DFT results

Calculations on orthorhombic intermetallic TiRh2 (space group Cmmm, No. 65) with rVV10 yield a density of states within about 0.2 eV of the Fermi energy of 0.688 states/eV per atom.